Simulation summary

Compound, Symmetry, Case, Theory, Ionization potential (IP) [eV]
PtAu(SO4)2(10-1) surface, "C2/m, No. 12", "top layer O, then 3 O, from the bulk band edges", HSE06 hybrid DFT, 7.86